Kr/graphene (one Kr atom, pristine free-standing sheet); r2SCAN+rVV10 (remark: bonds of the sheet break open); zero-point correction to the energy relative to the free gas (at the transition state for passing through): 0.031 eV
amorphous In-Ga-Zn-O (In:Ga:Zn = 1:1:2), O atom (neighbours Zn at 1.94 Å (which has 4 O), In at 2.16 Å (6 O), In at 2.21 Å (4 O), In at 2.22 Å (5 O); 2.89 Å from the defect) at an O vacancy holding two H (charge +1; as H2; the missing O was bonded to 2 In and 2 Zn; nearest metals In at 2.1 Å, Zn at 2.3 Å, In at 2.6 Å, Zn at 3.0 Å and Ga at 3.4 Å); DFT-r2SCAN (remark: a learned potential made the glass; it may ionize in a larger cell; this form is never the stable one in HSE06); net s spin on the atom (in its PAW sphere): 0.010 electrons; net p spin on the atom (in its PAW sphere): 0.043 electrons
reaction Zr(N(CH3)2)4* → Zr(N(CH3)2)3* + N(CH3)2* on Si-terminated ZrSi2(021) (axes c < a < b); r2SCAN+rVV10//rev-vdW-DF2 (remark: this method puts whole depositions too far uphill); reaction energy (each species adsorbed separately): -1.01 eV
the gas-phase dissociation RhCp(CO)(OH2) → RhCp(OH2) + CO; B2GP-PLYP-D3(BJ)//ωB97X-D3(BJ) (remark: not checked against measurements); bond dissociation energy at 0 K: 2.50 eV
gaseous 2-C5F8⁺, doublet, cation of: octafluoro-2-pentyne; ωB97X-D3(BJ); zero-point energy: 1.390 eV
the gas-phase dissociative electron attachment e⁻ + Al(OMe)3 → Al(OMe)2 + OCH3⁻; B2GP-PLYP-D3(BJ)//ωB97X-D3(BJ) (remark: not checked against measurements); thermochemical threshold energy at 0 K: 3.39 eV
Au/1T-ZrS2 monolayer with one upper-face S monovacancy (one Au atom, no substrate), where it lands from above; r2SCAN+rVV10; Bader charge of Au: -0.58 e; shortest Au-Zr distance: 2.84 Å
peroxo defect of charge +2 arising from hole self-trapping in noncrystalline In-Zn oxide (In:Zn molar ratio 2:1), on atoms within a few Å of an O site at the top of the valence band, originally bonded to Zn at 1.90 Å, Zn at 2.06 Å, In at 2.19 Å, In at 2.34 Å, Fermi level at the conduction band minimum, against the perfect film; DFT-HSE06 (remark: a learned potential made the glass; not checked against measurements, and a related check on crystals missed; one site in one model); formation energy (charge +2): 2.04 eV
OH-covered Cu2O(100) (5.6 bridging OH per nm²), a model for native Cu oxide, reaction O-H* + HfCp(OMe)3 → O-Hf(OMe)3* + CpH (HfCp(OMe)3 = (cyclopentadienyl)trimethoxohafnium), 1.43 nm² cell; r2SCAN+rVV10; length of the new Hf-O bond in the product: 1.95 Å
vinyltrimethylsilane adsorbed on α-cristobalite SiO2(101) with 4.9 single silanols per nm², coverage 0.61 per nm², intact; r2SCAN+rVV10; shortest nonbonded distance from adsorbate C to surface H: 2.18 Å; largest change in Si-C bond length on adsorption: 0.012 Å
clean ruthenium (0001) surface, reaction [C4H7O]* + Ru(tmm)(CO)3 → [C4H7O]Ru(tmm)(CO)2* + CO (Ru(tmm)(CO)3 = tricarbonyl(trimethylenemethane)ruthenium) at a full inhibitor layer of butanal (bound by butanal → C4H7O* + ½ H2; 3.8 per nm²), less one molecule per cell,, 1.57 nm² cell, gas at 10 Pa; transition-state theory on rev-vdW-DF2//r2SCAN+rVV10 (remark: not checked against measurements; from a constrained structure, not a true saddle; the separated products may be too high; with estimated vibrations); log10 of the net rate per site in s⁻¹, ignoring competing reactions (150 °C): -0.1; log10 of the net rate per site in s⁻¹, ignoring competing reactions (250 °C): 0.0; log10 of the net rate per site in s⁻¹, ignoring competing reactions (350 °C): 0.1
the coincidence interface of Mo(110) with TiN(001), matched at 12:10 surface cells, rotated by 26.2°, TiN strained by -1.9% and -4.1%; DFT-r2SCAN (remark: this method missed its lab check; an idealized interface; the partner is strained, as a thick film wouldn't be); work of adhesion: 2.20 J/m²; work of separation (each face keeping its interfacial atoms): 2.97 J/m²
Cu-doped Σ9 (221)[1-10] symmetric tilt grain boundary of fcc Rh, substituting on the most open Rh site, one solute atom per 0.87 nm²; DFT-r2SCAN (remark: this method missed its lab check); segregation energy from a substitutional site in bulk Rh (negative if bound): -0.12 eV
SrCu2Ga (R-3m, rhombohedral), r2SCAN structure; r2SCAN + Boltzmann transport with a constant mean free path (remark: this method missed its lab check; the mean Hall coefficient's sign depends on the scattering that is assumed; so anisotropic that a polycrystal's value can lie far from the mean); ordinary weak-field Hall coefficient at 295 K (negative if electron-like) (field along a): 0.579 ×10⁻¹⁰ m³/C; ordinary weak-field Hall coefficient at 295 K (negative if electron-like) (field along c): 2.14 ×10⁻¹⁰ m³/C; ordinary weak-field Hall coefficient at 295 K (negative if electron-like) (averaged over directions): 1.10 ×10⁻¹⁰ m³/C
the reaction CHCHCHCCCHO* + O* → CCHCHCCCHO* + OH* on Ir(211); harmonic transition-state theory on optB88-vdW//rev-vdW-DF2 (remark: the same calculation in rev-vdW-DF2 missed its lab check on barriers); log10 of the forward rate constant in s⁻¹ (200 °C, per site at unit coverages): -5.8; log10 of the forward rate constant in s⁻¹ (300 °C, per site at unit coverages): -2.5; log10 of the forward rate constant in s⁻¹ (400 °C, per site at unit coverages): -0.2; log10 of the backward rate constant in s⁻¹ (300 °C, per site at unit coverages): -2.1
Sc in place of Al paired with a vacancy of N at the 180° domain wall on (21-30) in wurtzite AlN, an IDB* with a kink every 2½ cells, whose step moves those kinks, charge +1, defect at (0.333, 0.667, 0) and (0.333, 0.667, -0.5) of the non-polar parent's cell, one defect per 82 Å² of wall; r2SCAN+rVV10 (remark: not checked against measurements; uncorrected for its images' field, which can attract the wall); binding energy to the wall (positive if they attract): 0.254 eV; size of its energy difference between the two domains: 0.219 eV